cubic MnRhBi (#216) by HSE06 → cell volume per atom 20.6 Å^3/atom
HfCr2SiC4 (P3m1) by HSE06 → bulk modulus B0 204 GPa
Al2AsSb (P3m1), at 1 GPa by PBEsol on HSE06 bands+SOC → electron mobility averaged over all directions at room temperature 3019 cm² V⁻¹ s⁻¹, mobility of electrons within the basal plane at room temperature 3264 cm² V⁻¹ s⁻¹, μe along c at room temperature 2529 cm² V⁻¹ s⁻¹, 300 K hole mobility μp, avg. over crystal directions 681.6 cm² V⁻¹ s⁻¹, hole mobility within the (001) plane at room temperature 933.0 cm² V⁻¹ s⁻¹, hole mobility along the c axis at room temperature 178.9 cm² V⁻¹ s⁻¹
trigonal ordered Mg0.25Zn0.75S0.75Se0.25 (#156), constrained to the CdZn3S3Se lattice by PBEsol → calculated direct gap Eg,dir 1.515 eV
tetragonal Y3Ga (#123) by rMS-RPBEl → cell volume per atom 28.8 Å^3/atom
NaScW2O8 (I-4) by PBEsol → lowest optical-branch frequency at the BZ center (negative for an imaginary mode) 78.20 cm⁻¹, average ε∞ 4.668, long-wavelength index of refraction (isotropic average) 2.161, optical birefringence (extraordinary minus ordinary) -0.007
tetragonal AgCo2Al3 (#123) by HSE06 (remark: without LO-TO splitting) → highest Γ-point phonon frequency 415 cm⁻¹
tetragonal LaAgN (#129) by optPBE-vdW → density of electronic states g(E) within roughly 0.2 eV on either side of the Fermi level 0.193 states/eV per atom, G_VRH 47.48 GPa, Young's modulus (Voigt–Reuss–Hill average) 120.5 GPa, second-order elastic constant C11 163.2 GPa, second-order elastic constant C12 70.54 GPa, second-order elastic constant C13 48.03 GPa
hexagonal SrCdSi (#194) by PBEsol → bulk modulus B0 47 GPa
orthorhombic La4Te3SeCl4 (#42) by r2SCAN+D3(BJ) → cell volume per atom 35.9 Å^3/atom
Zr2TaN3 (C2/m) by PBEsol → cell volume per atom 11.3 Å^3/atom
KRb2YI6 (R-3) by r2SCAN → directionally averaged hole effective mass (harmonic mean) 0.941 m0, maximum zone-centre vibrational frequency of the computational cell 157.3 cm⁻¹, ΔE_mix vs. R-3 Rb3YI6 and R-3 K3YI6 -5.320 meV/atom
ZrTiAg2Si4 (P4mm) by PBEsol → bulk modulus B0 134 GPa
triclinic Ba2LaRuO6 (#2), under 8 GPa by vdW-DF-cx (remark: not the ground state) → calculated electronic band gap 0.00 eV
rhombohedral Sr2NBr (strontium nitride bromide) (#160) by PBEsol → effective mass of electrons 0.25 m0
tetragonal RbMg4P2Sb (#123) by r2SCAN → lowest optical-branch frequency at the BZ center (negative for an imaginary mode) 27.42 cm⁻¹, mean phonon thermal conductivity κph at a temperature of 300 K 1.790 W/m·K, κph(300 K) perpendicular to the c axis 2.490 W/m·K, c-axis lattice thermal conductivity at room temperature 0.390 W/m·K, isotropic average of the lattice thermal conductivity tensor at room temperature in the absence of isotopic disorder 1.845 W/m·K